Computed values

IrCsSe₂ in P6₃/mmc by GGA-PBEsol => compression modulus 63 GPa
TaZr₅Si₄ in P4/m by PET-OMAD-S (machine-learned potential) => compression modulus 131 GPa
LiNaAlGaS4 in I-4 by PET-OMat-S (machine-learned potential) => compression modulus 40 GPa
KYIn2I5Cl in P1 by PET-OMAD-S (machine-learned potential) => compression modulus 11 GPa
ordered Zr₀.₅Ti₀.₅Co₃Al₂ in I4/mmm by PET-OMat-S (machine-learned potential) => compression modulus 136 GPa
Cu₄AuHf in F4̄3m by PET-OMat-S (machine-learned potential) => compression modulus 145 GPa
InPtNb in F4̄3m by PET-OMat-S (machine-learned potential) => compression modulus 146 GPa
In2SbS in P4/mmm by GGA-PBEsol => compression modulus 62 GPa
ordered YSc₀.₅In₀.₅N₂ in Pmmm by GGA-PBEsol => compression modulus 177 GPa
In₂LuRbI₆ in R3 by MACE-MPA-0 (machine-learned potential) => compression modulus 8 GPa
Cd₄SbAsBr₂ in I4̄ by GGA-PBEsol => compression modulus 32 GPa
WScCa₂O₆ in C2/m by SevenNet-l3i5 (machine-learned potential) => compression modulus 144 GPa
Al₂CoMo in P4/mmm by SevenNet-l3i5 (machine-learned potential) (remark: not the ground state; doubtful: it relaxed to a cell whose proportions differ from the given one's by over 8%) => compression modulus 165 GPa
Sn₃Ag₂Ba in P6/mmm by HSEsol => compression modulus 57 GPa
calcium fluoride bromide (CaBrF) in F4̄3m by AFQMC => compression modulus 47 GPa
ordered KAl₀.₅In₀.₅Te₂ in I4̄2m by BEEF-vdW => compression modulus 18 GPa
W₂HfN₂ in Immm by GGA-PBEsol => compression modulus 326 GPa
MgAg₂GeTe₄ in I4̄ by r²SCAN => compression modulus 42 GPa
RhZrLiSi in F4̄3m by LDA => compression modulus 165 GPa
Li₇P in Fm3̄m by PET-MAD-S 1.6 (machine-learned potential) => compression modulus 27 GPa
NiPdGeSi in Pmc2₁ by GGA-PBEsol => compression modulus 161 GPa
ordered Sr₀.₅Ca₀.₅RhGe in P4mm by PET-OMat-S (machine-learned potential) => compression modulus 47 GPa
CaInSe2 in P4/mmm by GGA-PBEsol => compression modulus 55 GPa
HfNi6Sn in P4/mmm by PET-OMat-S (machine-learned potential) => compression modulus 179 GPa